Calculated properties

| compound | system | method | remark | result |
|---|---|---|---|---|
| clean W(110) surface | Mo(CO)6 adsorbed on a full inhibitor layer of trimethoxy(propyl)silane (bound by Si(nPr)(OMe)3 → SiC5H13O2* + CH2O* + ½ H2; 2.0 per nm²), 1.48 nm² cell, gas at 10 Pa | transition-state theory on rev-vdW-DF2//r2SCAN+rVV10 | not checked against measurements; with estimated vibrations | log10 of the equilibrium fractional coverage by the intact molecule, ignoring reactions (250 °C) -8.0 |
| non-crystalline SiO2 with 4.1 surface OH groups per square nanometer | MoO2Cl2 adsorbed on a full inhibitor layer of CF3COOH (bound by CF3COOH + OH* → C2O2F3* + H2O; 3.4 per nm²), less one molecule per cell,, 1.45 nm² cell, gas at 10 Pa | transition-state theory on rev-vdW-DF2//r2SCAN+rVV10 | not checked against measurements; one patch of a glass that a learned potential made; the slab has a lower form; with estimated vibrations | log10 of the equilibrium fractional coverage by the intact molecule, ignoring reactions (400 °C) -9.2 |
| amorphous Si3N4 with 4.3 NH2 and 4.3 NH per nm² | MoCl5 adsorbed on a full inhibitor layer of trichloro(propyl)silane (bound by Si(nPr)Cl3 + H* → SiC3H7Cl2* + HCl; 2.6 per nm²), less one molecule per cell,, 1.16 nm² cell, gas at 10 Pa | transition-state theory on r2SCAN+rVV10 | not checked against measurements; one patch of a glass that a learned potential made; the slab has a lower form; with estimated vibrations | log10 of the equilibrium fractional coverage by the intact molecule, ignoring reactions (400 °C) -9.7 |